{"compound": "non-crystalline In–Ga–Zn oxide with [In]:[Ga]:[Zn] = 1:2:1", "system": "O atom (bonded to 1 In and 2 Ga; 3.51 Å from the defect) at an O vacancy holding one H (charge -1; as H on metal; the missing O was bonded to 3 In and 1 Ga; nearest metals Ga at 2.3 Å, In at 2.3 Å, In at 2.4 Å, In at 2.5 Å and Zn at 3.1 Å)", "method": "HSE06 on r2SCAN geometries", "remark": "such values missed their lab check; a learned potential made the glass; it may ionize in a larger cell; metals trap two of the electrons, and in HSE06 such forms are almost never as stable as charge +1; includes a lasting rearrangement of the glass", "¹⁷O quadrupolar coupling constant C_Q [MHz]": 4.53}
{"compound": "ZnO (P63mc) with Mo on 2.08% of the Zn sites (8.8×10²⁰ cm⁻³)", "system": "periodic array of neutral dopants, at the undoped r2SCAN lattice, no spin-orbit coupling", "method": "r2SCAN meta-GGA", "remark": "the same calculation in HSE06 missed its lab check", "computed Eg(doped) − Eg(undoped), taken between host-like band edges [eV]": -0.028}
{"compound": "amorphous Al2O3 with 7.2 OH per nm²", "system": "reaction O-[C4H12NSi]* + MoCp2H2 → O-MoH(C5H5)2* + [C4H12NSi]H (MoCp2H2 = bis(cyclopentadienyl)dihydridomolybdenum) at a full inhibitor layer of bis(dimethylamino)dimethylsilane (bound by SiMe2(NMe2)2 + H* → SiC4H12N* + C2H7N; 1.8 per nm²), 1.11 nm² cell, gas at 10 Pa", "method": "transition-state theory on optB88-vdW//r2SCAN+rVV10", "remark": "not checked against measurements; from a constrained structure, not a true saddle; one patch of a glass that a learned potential made; the separated products may be too high; the slab has a lower form; the true top may be higher; with estimated vibrations", "log10 of the net rate per site in s⁻¹ at 150 °C, ignoring competing reactions": -27.3, "log10 of the net rate per site in s⁻¹ at 250 °C, ignoring competing reactions": -22.2, "log10 of the net rate per site in s⁻¹ at 350 °C, ignoring competing reactions": -18.8}
{"compound": "the gas-phase reaction BF3(py) → BF3 + pyridine", "system": "py: pyridine", "method": "ωB97M(2)//PBE0-D3(BJ)", "remark": "this method missed its lab check", "reaction enthalpy for bond cleavage at 298 K [kJ/mol]": 100.0}
{"compound": "carbon", "space_group": "Fd3̄m, #227", "system": "[111] tensile test at a constant confining pressure of 8 GPa, other stresses relaxed, stress and strain measured from the hydrostatically compressed state", "method": "r2SCAN meta-GGA", "min. C-C distance at max. stress (neighbors defined at zero strain) [Å]": 1.53, "longest C–C bond length at peak stress (bonds as defined in the unstrained crystal) [Å]": 1.81}
{"compound": "interstitial H in amorphous In-Ga-Zn-O with an In:Ga:Zn atomic ratio of 5:1:3", "system": "charge -1 (hydroxyl), O–In bond lengths 2.13, 2.15 and 2.31 Å, H to next O 1.65 Å", "method": "r2SCAN meta-GGA", "remark": "a learned potential made the glass; this method's wavenumbers just missed their lab check", "ω(O-H), harmonic stretch [cm-1]": 3144, "O–H bond length [Å]": 0.992, "net atomic charge of H from Bader analysis [e]": 0.62}
{"compound": "germanium", "system": "tellurium at a substitutional site (Te_Ge)", "method": "r2SCAN with HSE06 band edges", "remark": "this method missed its lab check", "maximum stable charge state [e]": 2, "minimum stable charge state [e]": 0.00}
{"compound": "ruthenium", "space_group": "P6₃/mmc, #194", "system": "(202̄1)-oriented surface, vicinal, unreconstructed, terrace plane: (101̄0), terrace termination: short d12, edge termination: 2nd lowest PBEsol energy, min. CN: 6 (Ru)", "method": "LDA on rescaled PBEsol geometries", "remark": "not checked against measurements", "WF [eV]": 4.69, "measured": "Ru (hexagonal close packed, P63/mmc): work function 4.71 eV"}
{"compound": "amorphous HfO2 with 6.7 OH per nm²", "system": "reaction O-H* + Hf(NEtMe)4 → O-Hf(NEtMe)3* + HNEtMe (Hf(NEtMe)4 = tetrakis(ethylmethylamido)hafnium) at a full inhibitor layer of aniline (bound by aniline + OH* → C6H6N* + H2O; 4.2 per nm²), 1.19 nm² cell", "method": "rev-vdW-DF2//r2SCAN+rVV10", "remark": "not checked against measurements; a surface atom is drawn up, over an unknown barrier; an unconfirmed saddle; one patch of a glass that a learned potential made", "apparent barrier (transition state vs. separated reactants) [eV]": 1.55, "transition-state destabilization by the inhibitor (positive if raised), inhibited minus uninhibited surface at their respective best sites [eV]": 3.31}
{"compound": "iridium monosilicide", "space_group": "Pnma, #62", "system": "(111)-oriented surface, outer planes as cut: Ir/Si/Ir/Si2 at depths of 0.0/0.8/1.1/1.2 Å, axes: 5.6 × 3.3 × 6.3 Å", "method": "RPBE//rev-vdW-DF2", "remark": "not checked against measurements", "surface energy γ [J/m²]": 1.70}
{"compound": "clean (110)-oriented RuAl surface", "system": "O atom (bonded to N, and to Ru of the surface) of intact adsorbed N2O, adsorbate coverage of 1.00 per nm²", "method": "PBEsol ΔSCF on r2SCAN+rVV10 geometries", "remark": "its lab check passed, but had no case like this; at best metastable, as a reacted form is lower", "EB(O 1s) (EF = 0, calibrated to one experimental line) [eV]": 530.51}
{"compound": "gas-phase ion-pair formation e⁻ + Ti(OMe)4(OH2) → Ti(OMe)3(OH2)⁺ + OCH3⁻ + e⁻", "method": "PBE0-D3(BJ)//ωB97X-D3(BJ)", "remark": "not checked against measurements", "thermochemical threshold at 0 K [eV]": 7.64}
{"compound": "N on O's site in amorphous In-Ga-Zn oxide (In:Ga:Zn = 1:1:2)", "system": "at an O site originally bonded to Ga at 1.83 Å, Zn at 1.95 Å, Zn at 1.97 Å, Zn at 2.05 Å, Fermi level at the conduction band minimum, against ½N2 and ½O2", "method": "DD-PBE0", "remark": "a learned potential made the glass; not checked against measurements, and a related check on crystals missed; one site in one model", "defect formation energy E^f[X^q] for q = +1 [eV]": 7.04, "defect formation energy E^f[X^q] for q = -1 [eV]": 3.33}
{"compound": "amorphous InGaZnO4", "system": "O atom (bonded to 1 In, 1 Ga and 1 Zn at 1.81 to 2.10 Å), defect-free, quenched sample 5", "method": "LAK on r2SCAN geometries", "remark": "such values missed their lab check; a learned potential made the glass", "¹⁷O quadrupolar coupling constant C_Q [MHz]": 5.40}
{"compound": "CH3CH(CH3)NH2 adsorbed on Ni/Si-terminated NiSi(010) (axes b < a < c)", "method": "detailed balance with unit sticking on RPBE//rev-vdW-DF2", "remark": "the same calculation in rev-vdW-DF2 missed its lab check on binding energies", "log10 of the thermal desorption rate constant k_des in s⁻¹ at 200 °C": 10.9, "log10 of the thermal desorption rate constant k_des in s⁻¹ at 300 °C": 12.0, "log10 of the thermal desorption rate constant k_des in s⁻¹ at 400 °C": 12.7}
{"compound": "(0001) surface of β-Si₃N₄ bearing 6.0 NH₂ and 6.0 NH per square nanometer", "system": "band of the C-C stretch of CH3 bonded to C (mixed with the rock of CH3 bonded to C; one mode per cell) at the reacting site after the step N-H* + Hf(NEtMe)4 → N-Hf(NEtMe)3* + HNEtMe, A_cell = 1.5 nm²", "method": "r2SCAN+rVV10", "remark": "such values missed their lab check in r2SCAN+rVV10; the product may have lower forms", "harmonic vibrational wavenumber ν̃ [cm-1]": 1058}